DFT results

Compound; Case; Theory; Remark; C_Q(¹⁷O) [MHz]
InGaZnO4 (amorphous, low density, 5.53 g/cm³); "O atom (bonded to 1 In, 1 Ga and 1 Zn; 2.82 Å from the defect) at an O vacancy holding two H (charge 0; as two H on metals; the missing O was bonded to 1 In and 2 Ga; nearest metals Ga at 1.6 Å, In at 2.2 Å, Ga at 2.5 Å, Zn at 2.9 Å and Ga at 3.6 Å)"; LAK on r²SCAN geometries; "such values missed their lab check; a learned potential made the glass"; -4.20